Calculated properties

PbSi5C5Sn (P3) by PET-OMat-S (machine-learned potential) → shear modulus (Hill average) 102.2 GPa, Young's modulus (Hill average) 247.1 GPa, elastic constant C11 286.3 GPa, elastic constant C12 79.44 GPa, elastic constant C13 55.16 GPa, elastic constant C33 321.0 GPa